PET-MAD-S 1.6 (machine-learned potential) gives PbSnSbCl [Amm2] (remark: doubtful: it includes the strain energy of another functional's geometry) an energy of formation of -0.27 eV/atom.

In experiments on RuAl (Pm-3m), the formation enthalpy is -120 kJ/mol. PBE predicts that RuAl [R$\bar{3}$m] (remark: doubtful: it includes the strain energy of another functional's geometry) has an energy of formation of -0.32 eV/atom.

PBEsol gives CsMgCl$_{3}$ [R$\bar{3}$m] an energy of formation of -2.02 eV/atom.

LDA predicts that ordered Mg$_{0.5}$Cd$_{0.25}$Zn$_{0.25}$O [Pm] (remark: doubtful: it includes the strain energy of another functional's geometry) has an energy of formation of -2.01 eV/atom.

SCAN gives YLuO$_{3}$ [R32] (remark: doubtful: it includes the strain energy of another functional's geometry) an energy of formation of -3.89 eV/atom.

Experimentally, InSe (R3m) has a formation enthalpy of -118 kJ/mol (rhombohedral, 298 K). r2SCAN+D3(BJ) gives InSe [R3m] an energy of formation of -0.66 eV/atom.

vdW-DF-cx predicts that ordered Hf$_{0.5}$Zr$_{0.5}$O$_{2}$ [I4$_{1}$/a] has an energy of formation of -3.71 eV/atom.

LAK predicts that PdCu$_{3}$InBi [P$\bar{6}$m2] (remark: doubtful: it includes the strain energy of another functional's geometry) has an energy of formation of 0.16 eV/atom.